First-principles data

| crystal | system | theory | remark | result |
|---|---|---|---|---|
| gas-phase dissociative ionization e⁻ + Si(NMe2)(OEt) → Si(NMe2) + OEt⁺ (rearranged) + 2 e⁻ | - | CCSD(T)//ωB97X-D3(BJ) | not checked against measurements | thermochemical onset at 0 K 10.93 eV |
| adsorbate-free In<sub>2</sub>O<sub>3</sub>(111) (bixbyite) | reaction In(Me2amd)2* + H(Me2amd)(g) → In(Me2amd)3* + H* (on O) (Me2amd = N,N'-dimethylacetamidinate) at a top In atom (originally bonded to 5 O), 1.78 nm² cell | RPBE//r²SCAN+rVV10 | not checked against measurements; a state may be metastable | ΔE<sub>uptake</sub> of the ligand 0.41 eV |
| CH3CCH adsorbed on Si-terminated C54-TiSi2(111) | - | detailed balance with unit sticking on rev-vdW-DF2 | this method missed its lab check on binding energies | log10 of the thermal desorption rate constant k<sub>des</sub> in s⁻¹ at 200 °C -6.6; log10 of the thermal desorption rate constant k<sub>des</sub> in s⁻¹ at 300 °C -2.4; log10 of the thermal desorption rate constant k<sub>des</sub> in s⁻¹ at 400 °C 0.5 |
| the gas-phase reaction VI4 → VI3 + I | - | a collision-limit estimate on PBE0-D3(BJ) | not checked against measurements | upper bound on log10(k∞/s⁻¹) at 200 °C -1.1; upper bound on log10(k∞/s⁻¹) at 300 °C 2.1; upper bound on log10(k∞/s⁻¹) at 400 °C 4.4 |
| bcc W(110)/O (3.5 atoms/nm²)/bcc W(110) interface | listed from the bottom up, close-packed rows parallel | r²SCAN + Landauer transport | this method missed its lab check on sharp joins of pure metals; an idealized interface | RA 0.577 fΩ m²; mean electron reflectivity 31.6 %; area-normalized Landauer conductance 0.5476 ×10¹⁵ S/m² |
| e + WH<sub>2</sub>F<sub>4</sub> → F + WH<sub>2</sub>F<sub>3</sub>+ + 2e (dissociative ionization, gas phase) | - | B2GP-PLYP-D3(BJ)//ωB97X-D3(BJ) | not checked against measurements | thermochemical onset at 0 K 13.41 eV |
| GaAs | Co<sub>Ga</sub> center, charge -1, 3 unpaired electrons, no free-carrier scattering, 1e20 defects/cm³ | r²SCAN + T-matrix and Boltzmann transport | this method missed its lab check on dopants that give free carriers; the defect's scattering is probably a little low; leaves out scattering by the defect's spin or reorientation; the change in the bonds probably reaches beyond the atoms calculated | average phonon-defect scattering rate at 0.5 THz 0.0082 ns⁻¹; average phonon-defect scattering rate at 1 THz 0.15 ns⁻¹; average phonon-defect scattering rate at 1.5 THz 1.0 ns⁻¹; average phonon-defect scattering rate at 2 THz 6.3 ns⁻¹; average phonon-defect scattering rate at 3 THz 9.7 ns⁻¹; average phonon-defect scattering rate at 4 THz 2.5 ns⁻¹ |
| one H sitting in an O vacancy of amorphous Ga-Zn oxide having Ga:Zn = 1:2 | mean over sites | HSE06 (relaxed in HSE06) | a learned potential made the glass; not checked against measurements; leaves out levels buried in the valence band, so may be too shallow; some of its traps are shallow in r2SCAN, and may ionise in a larger cell | ε<sub>def</sub> − E<sub>CBM</sub> (occupied Kohn-Sham level), q = -1 -1.22 eV |